B3LYP-D4/C-PCM with no outer waters run on [Mn(C2H3O2)(H2O)4]⁺ dissolved in water, distorted octahedral, sextet, ligand bound by 2 carboxyl O; ligand, in any protonation state: acetate finished: shortest bond length from Mn to the ligand's carboxyl O = 2.223 Å, longest bond length from Mn to the ligand's carboxyl O = 2.265 Å, shortest bond length from Mn to water = 2.196 Å, longest bond length from Mn to water = 2.226 Å